Computed values

With r2SCAN, we obtain for trigonal C$_2$NZr$_6$ (#162) a density of states within about 0.2 eV of the Fermi level of 0.847 states/eV per atom.
Calculations on trigonal MoReS$_3$Te (#156) with rev-vdW-DF2 yield a density of states within about 0.2 eV of the Fermi level of 0.365 states/eV per atom.
With PBEsol, we obtain for cubic GeMo (#221) a density of states within about 0.2 eV of the Fermi level of 1.231 states/eV per atom.
With PBEsol, we obtain for K2TiNbO6 (Fm-3m) a density of states within about 0.2 eV of the Fermi level of 0.464 states/eV per atom, a shear modulus (Hill average) of 103.6 GPa, a Young's modulus (Hill average) of 258.8 GPa, an elastic constant C11 of 361.2 GPa, an elastic constant C12 of 77.12 GPa and an elastic constant C44 of 83.70 GPa.
With TM, we obtain for tetragonal Al$_3$CaIr$_2$ (#123) a density of states within about 0.2 eV of the Fermi level of 0.256 states/eV per atom.
Calculations on Au2SnSb (R-3m) with rMS-RPBEl yield a density of states within about 0.2 eV of the Fermi level of 0.455 states/eV per atom and a mean Fermi velocity of 10.13 10⁵ m/s.
With HISS, we obtain for KPd2P2 (I4/mmm) a density of states within about 0.2 eV of the Fermi level of 0.295 states/eV per atom.
Calculations on La2AsTe (P4/mmm) (on the lattice of La2AsSe) with LDA yield a density of states within about 0.2 eV of the Fermi level of 0.361 states/eV per atom and a mean Fermi velocity of 7.203 10⁵ m/s.
With PBEsol, we obtain for hcp In (P63/mmc) (started as Cmcm) a density of states within about 0.2 eV of the Fermi level of 0.454 states/eV per atom, a mean Fermi velocity of 13.72 10⁵ m/s, a shear modulus (Hill average) of 3.17 GPa, a Young's modulus (Hill average) of 9.28 GPa, a Poisson's ratio (Hill average) of 0.464 and a longitudinal speed of sound in a polycrystal of 2.528 km/s. In experiments on In (I4/mmm), the Young's modulus is 11 GPa (293 K), the Poisson's ratio is 0.46 (298 K) and the longitudinal speed of sound is 2.46 km/s (298 K). In experiments on In (face-centred tetragonal, I4/mmm), the shear modulus is 3.73 GPa.
With PBEsol, we obtain for tetragonal CdRh$_5$ (#123) (-1.2% [110] uniaxial strain) a density of states within about 0.2 eV of the Fermi level of 1.266 states/eV per atom, an energy relative to the unstrained cell of 1.670 meV/atom and a uniaxial stress, positive in tension of -3.128 GPa.
Calculations on MgNi3S4 (P-43m) (on the lattice of MnNi3S4) with optB88-vdW+SOC yield a density of states within about 0.2 eV of the Fermi level of 0.822 states/eV per atom.
With LDA, we obtain for trigonal ordered ZrSSe$_{0.5}$Te$_{0.5}$ (#156) (in the unit cell of Pt$_2$S$_2$SeTe) (remark: doubtful: it relaxed to a cell whose proportions differ from the given one's by over 8%) a density of states within about 0.2 eV of the Fermi level of 0.320 states/eV per atom.
With PBEsol, we obtain for tetragonal Al$_3$Fe$_2$Mn (#123) (P = 4 GPa) a density of states within about 0.2 eV of the Fermi level of 0.946 states/eV per atom, a spin polarisation near the Fermi level of -67.40 % and a largest spin moment on one atom of 2.100 μB.
With r2SCAN, we obtain for tetragonal CoLaP (#109) (under biaxial strain of -1.6% in the (001) plane) a density of states within about 0.2 eV of the Fermi level of 0.925 states/eV per atom, an energy relative to the unstrained cell of 5.401 meV/atom and a mean in-plane stress, positive in tension of -3.055 GPa.
With MS-PBEl, we obtain for rhombohedral ordered InAs$_{0.25}$Sb$_{0.75}$ (#160) (in the unit cell of In$_4$PSb$_3$) a density of states within about 0.2 eV of the Fermi level of 0.037 states/eV per atom.
With r2SCAN, we obtain for hexagonal AuBa$_2$Cu (#194) (uniaxial ε_[1$\bar{1}$00] = +1.5%, ε$_⊥$ = 0) a density of states within about 0.2 eV of the Fermi level of 0.647 states/eV per atom, an energy relative to the unstrained cell of 1.199 meV/atom and a uniaxial stress, positive in tension of 0.672 GPa.
With MS2, we obtain for LaPdGe2Si (I4mm) (-2% biaxial strain in the (100) plane) a density of states within about 0.2 eV of the Fermi level of 0.275 states/eV per atom.
Calculations on tetragonal Br$_5$ClNa$_2$Ru (#107) with PBEsol yield a density of states within about 0.2 eV of the Fermi level of 0.526 states/eV per atom, a spin polarisation near the Fermi level of -98.83 % and a largest spin moment on one atom of 1.273 μB.
With r²SCAN+rVV10, we obtain for tetragonal PbTi$_2$Zn (#123) a density of states within about 0.2 eV of the Fermi level of 0.687 states/eV per atom and a mean Fermi velocity of 3.963 10⁵ m/s.
Calculations on orthorhombic ordered Ta$_{1.5}$Nb$_{2.5}$Pt (#38) (shear strain of +2.4% between the [010] and [100] directions) with PBEsol yield a density of states within about 0.2 eV of the Fermi level of 1.066 states/eV per atom, an energy relative to the unstrained cell of 2.053 meV/atom and a shear stress of 1.755 GPa.
With MS-PBEl, we obtain for orthorhombic CuPtZn$_2$ (#65) a density of states within about 0.2 eV of the Fermi level of 0.280 states/eV per atom and a mean Fermi velocity of 8.582 10⁵ m/s.
Calculations on trigonal Mn$_2$OSe (#156) (P = 1 GPa) with PBEsol yield a density of states within about 0.2 eV of the Fermi level of 0.610 states/eV per atom, a mean Fermi velocity of 2.146 10⁵ m/s, a spin polarisation near the Fermi level of 30.68 % and a largest spin moment on one atom of 2.312 μB.
Calculations on orthorhombic GaMg$_2$Si (#38) (uniaxial ε_[100] = -2.25%, ε$_⊥$ = 0) with LDA yield a density of states within about 0.2 eV of the Fermi level of 0.217 states/eV per atom, a mean Fermi velocity of 8.449 10⁵ m/s, an energy relative to the unstrained cell of 4.294 meV/atom and a uniaxial stress, positive in tension of -3.401 GPa.
Calculations on tetragonal CaPt$_2$Zr$_2$ (#139) with LDA (VWN) yield a density of states within about 0.2 eV of the Fermi level of 0.531 states/eV per atom.